uncovered (110) face of tungsten, surface W atom (bonded to 2 H and 10 W, and to 2 B of the adsorbate; 0.1 Å above the adsorbate-free surface's top heavy atom) beside reacted B2H6 (split into BH3 (on W), BH2 (on W) and H (on W)), surface coverage 0.88 nm⁻² by r²SCAN+rVV10 (remark: other products may be lower) → shortest bond length W-H 1.89 Å, longest bond length W-H 2.08 Å, shortest bond length W-W 2.73 Å, longest bond length W-W 3.19 Å, shortest bond length W-B (to the adsorbate) 2.37 Å, longest bond length W-B (to the adsorbate) 2.80 Å